rev-vdW-DF2 gives the reaction Ru(CH3)Cl3* + H* → RuCl3* + CH4* on Ru(0001) (remark: this method missed its lab check; the saddle is only one stage's, and another may be higher; DFT didn't follow the whole path) a reaction barrier referenced to the separately adsorbed reactants of 0.66 eV.
optB88-vdW//rev-vdW-DF2 gives the Langmuir–Hinshelwood step cyclo[C(CC)CHCH(O)CHCHCH](a) + O(a) → cyclo[C(CC)CCH(O)CHCHCH](a) + OH(a) over Mo(111) (remark: the same calculation in rev-vdW-DF2 missed its lab check) a reaction barrier referenced to the separately adsorbed reactants of 1.54 eV.
RPBE//rev-vdW-DF2 predicts that the elementary step CH2CO* + O* → CHCO* + OH* on Ir(111) has a reaction barrier referenced to the separately adsorbed reactants of 1.08 eV.